Computed values

| formula | symmetry | system | functional | remark | result |
|---|---|---|---|---|---|
| extra Pb atom in organosilicate glass (SiCOH) with CH$_2$ as a quarter of its bridges | - | charge state +1, E$_F$ at midgap, averaged over the lowest-energy site of each cell | DD-PBE0 on r2SCAN geometries | not checked against measurements; the glass is a bond-switching model | insertion energy relative to an isolated Pb atom -0.66 eV |
| SiCl$_3$I adsorbate on the Si/Ti-terminated Ti$_5$Si$_3$(0001) facet | - | - | RPBE//rev-vdW-DF2 | the same calculation in rev-vdW-DF2 missed its lab check on binding energies; the program warned about an electronic state | ΔG$_{ads}$ (harmonic approximation, 200 °C, 10 Pa) 0.19 eV; ΔG$_{ads}$ (harmonic approximation, 300 °C, 10 Pa) 0.45 eV; ΔG$_{ads}$ (harmonic approximation, 400 °C, 10 Pa) 0.71 eV |
| HfZrO4 | Pc | N on O's site, on the O site with 2 Hf + 1 Zr neighbours at a mean 2.11 Å, net spin 1 μB at charge 0 and 0 μB at charge -1, in a metastable form at charge -1 | DFT-HSE06 | one charge is never the lowest (negative U); such energies were too low in their lab check | vertical emission energy for recombination of a conduction band electron with the defect in charge state 0 2.12 eV; vertical electron photoionization energy of the defect in charge state -1 4.57 eV |
| monoclinic ZrO$_2$ | P2$_1$/c | substitutional Fe on the Zr site, -1 charge state with 5 unpaired e⁻ | DFT-PBEsol | - | interatomic distance r(Fe–O) to the 4th closest O atom 2.16 angstrom; Fe–O stretching force constant for the 4th nearest O atom -0.7 eV/Å²; interatomic distance r(Fe–O) to the 5th closest O atom 2.22 angstrom; Fe–O stretching force constant for the 5th nearest O atom -0.9 eV/Å²; interatomic distance r(Fe–O) to the 6th closest O atom 2.34 angstrom; Fe–O stretching force constant for the 6th nearest O atom -2.3 eV/Å² |
| amorphous In-Ga oxide (In:Ga = 1:1) | - | O atom (bonded to 2 In and 1 Ga at 1.84 to 2.14 Å), defect-free, quenched sample 7 | DFT-r2SCAN | such values missed their lab check; a learned potential made the glass | nuclear quadrupole coupling constant C_Q of ¹⁷O 5.29 MHz; η (EFG) 0.71 |
| TiSi | Pnma | substitutional Cd on the Si site | PBEsol on r2SCAN geometries | not checked against measurements | dissolution energy of Cd with elemental bulk Cd and Si as reference states 2.69 eV |
| Ga dangling bond (backed by three N) with the Ga replaced by Ge, near the interface of SiO$_2$ on the polar faces of Al$_{0.25}$Ga$_{0.75}$N | - | interface 1: metal-face Al$_{0.25}$Ga$_{0.75}$N(0001)/SiO$_2$, 0.6 Å into Al$_{0.25}$Ga$_{0.75}$N | DFT-r2SCAN | one site in one model; one charge is only metastable; the defect moves or rebonds away from this site; the carrier is trapped on other atoms nearby; the same calculation in HSE06 missed its lab check | -1/-2 trap level above the Al$_{0.25}$Ga$_{0.75}$N valence band edge 3.71 eV |
| a parallel bilayer of WSi2N4 in AbBcBbA BcCaCcB stacking | - | at +4% biaxial strain, sites lettered from the bottom, anions in capitals | rev-vdW-DF2 with spin-orbit coupling | not checked against measurements | valence-band maximum (VBM) at Γ vs. vacuum above the slab -4.876 eV; VBM weight on layer 1 from the bottom 97 %; VBM weight on layer 2 from the bottom 3 %; K-valley conduction band edge E$_c$ relative to the vacuum level on the upper side -3.917 eV; layer-projected weight of the conduction band minimum (CBM) on layer 1 from the bottom 0.00 %; layer-projected weight of the conduction band minimum (CBM) on layer 2 from the bottom 100 % |
| Zr-N bond breaking at the oxidized surface of zirconium nitride (modeled by the cluster ZrF$_3$-NH$_2$) by an aqueous F⁻ etchant | - | 3 added explicit waters, c(etchant) = 1 mol/L, via initial addition of the new group to the metal | ωB97M-V/SMD//B3LYP-D4 | this method missed its lab check; includes the metal's uptake of water; the metal may hold too few waters | E$_{el}$(reactant complex) − E$_{el}$(separated reactants) -206.4 kJ/mol; electronic energy of TS1 (Zr–F bond formation) relative to the isolated reactants -191.9 kJ/mol; electronic energy of the intermediate (bond intact, new non-water ligand on the metal) relative to separated reactants -248.8 kJ/mol; relative electronic energy of TS2 (Zr-N scission, separated reactants as zero) -208.3 kJ/mol; ΔE$_{el}$(separated reactants → product complex) -243.8 kJ/mol |
| monolayer MoS$_2$ with top-side S vacancies at one per 16 top S sites | - | etch step SF4(g) → F (on 3 Mo) + SF3 (near the surface, with no covalent bond to it) (SF4 breaking its S-F bond), lateral cell size: 1.40 nm² | r2SCAN+rVV10 | charges from the smooth valence density | net Bader charge on the S atom involved in the reaction at the transition state 2.50 e; net Bader charge on the F atom involved in the reaction at the transition state -0.72 e |
| orthorhombic antipolar HfO$_2$ (space group No. 61, Pbca) containing aluminum on 6.25% and molybdenum on 3.12% of its cation sites | - | fully relaxed, single Hf$_{29}$Al$_2$MoO$_{64}$ SQS | DFT-PBEsol | not checked against measurements | shortest pseudocubic lattice parameter 4.963 angstrom; middle pseudocubic lattice parameter 5.028 angstrom; long-axis lattice parameter of the pseudocubic cell 5.189 angstrom |
| otherwise H-passivated Si(110) surface | - | reaction BCl3(g) → BCl2* + Cl* (dissociative adsorption) at two top atoms that face each other across a trough (bare Si and bare Si), 1.25 nm² simulation cell | r2SCAN+rVV10 | - | ZPE contribution to the overall reaction energy, from the separated reactants to the product 0.04 eV |